| crystal | symmetry | case | functional | remark | result |
|---|---|---|---|---|---|
| wurtzite CdSe | - | Bᵢ | HSE06 + a hydrogenic model with r2SCAN's band mass | a lower state may be missing; spin-orbit coupling matters here, and is left out; this method missed its lab check | (+1/0) CTL above the VBM 1.57 eV; (+1/0) CTL below the CBM 0.02 eV |
| clean Ge(001)-2×1 | - | reaction AsH2C(CH3)3(g) → AsHC(CH3)3* + H* (dissociative adsorption) at neighbouring atoms of two dimers in one row (bare Ge and bare Ge), 2.56 nm² cell | r2SCAN+rVV10 | - | d(As–Ge) at the TS (bond formed) 2.45 Å; d(H–Ge) at the TS (bond formed) 1.81 Å; R(As-H) in the transition-state geometry, bond broken 1.88 Å; νi(TS), lower bound 770 cm⁻¹ |
| beta-Si₃N₄ | - | (P_Si–P_Si) defect complex, charge -1, spin 1/2, about C1 symmetry | DD-PBE0 on HSE06 geometries | this charge is never the stable one | total spin-up minus spin-down population of the N atoms 0.32 electrons; total spin-up minus spin-down population of the P atoms 0.58 electrons; total spin-up minus spin-down population of the Si atoms 0.11 electrons |
| the gas-phase dissociative ionization e⁻ + C2F3I → CF2CI⁺ + F + 2 e⁻ | - | parent molecule: trifluoroiodoethylene | CCSD(T)//ωB97X-D3(BJ) | - | thermodynamic threshold (T = 0 K) 13.67 eV |
| amorphous InGaZnO4 of low density (5.24 g/cm³) | - | In atom (bonded to 5 O at 2.01 to 2.28 Å), defect-free, quenched sample 4 | r2SCAN with semicore states | such values missed their lab check, which had only other elements; a learned potential made the glass; the sign means little, as η is near 1 | ¹¹⁵In quadrupolar coupling constant C_Q -254 MHz |
| oxygen vacancy in amorphous mixed In–Ga oxide, metal ratio In:Ga = 1:5 | - | 180-atom sample no. 2 | r2SCAN + transition-state theory | a learned potential made the glass; not checked against measurements | Ea of defect diffusion in charge state +2, 100–400 °C 1.68 eV; log10 of the diffusion pre-exponential factor D0 in cm²/s, charge state +2, 100 to 400 °C -1.8 |
| Rh | Fm-3m | free-standing 0.66 nm thick (111) film, 3 atomic layers, with 8 H atoms/nm² adsorbed in an ordered layer on the top face | r2SCAN | this method missed its lab check on elements' work functions; magnetic here, unlike the bulk, perhaps spuriously | mean work function φ (upper and lower surfaces) 5.16 eV |
| amorphous In-Ga-Zn oxide (In:Ga:Zn = 1:4:1) | - | Zn atom (bonded to 4 O; 2.51 Å from the defect) at interstitial H (charge -1; as H on metal; nearest metals Ga at 1.6 Å, Zn at 2.5 Å, Ga at 2.7 Å, In at 2.9 Å and In at 3.3 Å) | HSE06 on r2SCAN geometries | such values missed their lab check; a learned potential made the glass; usually not the lowest form at this charge | ⁶⁷Zn C_Q -25.1 MHz |